Computed values

compound  symmetry  method  magnetic moment per atom [μB/atom]
monoclinic Zn2HgO3  Pc  r²SCAN+rVV10  0.00